Computed values

| compound | symmetry | method | result | measured |
|---|---|---|---|---|
| tetragonal MnNi6As | P4/mmm, #123 | r2SCAN+rVV10 | calculated density 9.02 g/cc; decomposition energy ΔE_d (compound minus competing phases) 28 meV per atom; cohesive energy of the solid 4.67 eV per atom; density of states at the Fermi level 0.55 per eV per atom | - |
| monoclinic Pa5Zn | C2/m, #12 | DFT (r2SCAN) | calculated density 14.69 g/cc; decomposition energy ΔE_d (compound minus competing phases) 18 meV per atom; cohesive energy of the solid 5.57 eV per atom; density of states at the Fermi level 1.30 per eV per atom | - |
| tetragonal GeV3O9 | P42_12, #90 | r2SCAN+U | calculated density 3.59 g/cc; decomposition energy ΔE_d (compound minus competing phases) 77 meV per atom | - |
| monoclinic Ba2GeAs2 | P2_1/c, #14 | DFT (r2SCAN) | calculated density 5.18 g/cc; decomposition energy ΔE_d (compound minus competing phases) -15 meV per atom; cohesive energy of the solid 3.83 eV per atom | - |
| hexagonal Ca3GeO5 | P6_3mc, #186 | DFT (r2SCAN) | calculated density 3.52 g/cc; decomposition energy ΔE_d (compound minus competing phases) 30 meV per atom; cohesive energy of the solid 5.57 eV per atom | Ca3GeO5 (triclinic, P-1): density 3.55 g/cm³ |
| tetragonal Mg2Au | I4/mcm, #140 | DFT (r2SCAN) | calculated density 6.81 g/cc; decomposition energy ΔE_d (compound minus competing phases) 63 meV per atom; cohesive energy of the solid 2.73 eV per atom; density of states at the Fermi level 0.31 per eV per atom | - |
| Tm6Ni2Pb | Immm | DFT (r2SCAN) | calculated density 10.16 g/cc; density of states at the Fermi level 0.67 per eV per atom | - |
| Ga | C2/c | DFT (r2SCAN) | calculated density 6.38 g/cc; decomposition energy ΔE_d (compound minus competing phases) 81 meV per atom; cohesive energy of the solid 2.76 eV per atom; density of states at the Fermi level 0.31 per eV per atom | density 6.22 g/cm³ (β, 256.85 K, at the melting point); Ga (Cmce): cohesive energy 2.81 eV per atom (0 K) |
| tetragonal Ag2MnSiS4 | I-4, #82 | DFT (r2SCAN) | calculated density 4.15 g/cc; decomposition energy ΔE_d (compound minus competing phases) -15 meV per atom; cohesive energy of the solid 3.83 eV per atom | - |
| trigonal SrAs2O6 | P-31m, #162 | DFT (r2SCAN) | calculated density 4.93 g/cc; decomposition energy ΔE_d (compound minus competing phases) -93 meV per atom; cohesive energy of the solid 4.66 eV per atom | - |
| hexagonal CsTaS3 | P6_3mc, #186 | r2SCAN+rVV10 | calculated density 4.95 g/cc; decomposition energy ΔE_d (compound minus competing phases) 13 meV per atom; cohesive energy of the solid 5.03 eV per atom | - |
| rhombohedral HgCdSeS | R3m, #160 | DFT (r2SCAN) | calculated density 6.43 g/cc; decomposition energy ΔE_d (compound minus competing phases) 46 meV per atom; cohesive energy of the solid 2.24 eV per atom | - |
| orthorhombic Cs3HgI5 | Pbca, #61 | r2SCAN+rVV10 | calculated density 4.78 g/cc; decomposition energy ΔE_d (compound minus competing phases) -2 meV per atom; cohesive energy of the solid 2.48 eV per atom | - |
| CaTi3N4 | R-3m | DFT (r2SCAN) | calculated density 4.78 g/cc; decomposition energy ΔE_d (compound minus competing phases) 13 meV per atom; cohesive energy of the solid 6.19 eV per atom; density of states at the Fermi level 0.26 per eV per atom | - |
| orthorhombic Sc5Si2Te2 | Cmce, #64 | DFT (r2SCAN) | calculated density 4.61 g/cc; decomposition energy ΔE_d (compound minus competing phases) 1 meV per atom; cohesive energy of the solid 4.84 eV per atom; density of states at the Fermi level 0.61 per eV per atom | - |
| normal spinel MgAl2O4 | - | r2SCAN+rVV10 | calculated density 3.59 g/cc; decomposition energy ΔE_d (compound minus competing phases) -33 meV per atom; cohesive energy of the solid 6.26 eV per atom | density 3.6 g/cm³ (spinel, 298 K), cohesive energy 6.101 eV per atom |
| monoclinic BaBiSb | P2_1/m, #11 | vdW-DF-cx | calculated density 7.44 g/cc; decomposition energy ΔE_d (compound minus competing phases) -3 meV per atom; density of states at the Fermi level 0.17 per eV per atom | - |
| RbAu5 | P6/mmm | DFT (r2SCAN) | calculated density 13.47 g/cc; decomposition energy ΔE_d (compound minus competing phases) -43 meV per atom; cohesive energy of the solid 3.19 eV per atom; density of states at the Fermi level 0.22 per eV per atom | - |
| GaSnO3 | P-31m | DFT (r2SCAN) | calculated density 5.32 g/cc; decomposition energy ΔE_d (compound minus competing phases) 145 meV per atom; cohesive energy of the solid 4.62 eV per atom | - |
| cubic In3GaBi4 | P-43m, #215 | r2SCAN+rVV10 | calculated density 8.02 g/cc; decomposition energy ΔE_d (compound minus competing phases) 85 meV per atom; cohesive energy of the solid 2.59 eV per atom; density of states at the Fermi level 0.55 per eV per atom | - |
| triclinic Na3CoO3 | P-1, #2 | DFT (r2SCAN) | calculated density 3.08 g/cc; decomposition energy ΔE_d (compound minus competing phases) -9 meV per atom; cohesive energy of the solid 3.85 eV per atom | - |
| hexagonal LaPtIn | P-62m, #189 | DFT (PBEsol) | calculated density 10.70 g/cc; density of states at the Fermi level 0.77 per eV per atom | - |
| cubic Ti4WIr3 | Im-3m, #229 | DFT (r2SCAN) | calculated density 13.18 g/cc; decomposition energy ΔE_d (compound minus competing phases) 9 meV per atom; cohesive energy of the solid 6.80 eV per atom; density of states at the Fermi level 0.60 per eV per atom | - |
| orthorhombic Sb2Se3 | Pnma | r2SCAN+rVV10 | calculated density 5.74 g/cc; decomposition energy ΔE_d (compound minus competing phases) -51 meV per atom; cohesive energy of the solid 3.03 eV per atom | density 5.81 g/cm³ (orthorhombic, 298 K), cohesive energy 2.82 eV per atom (heats of formation) |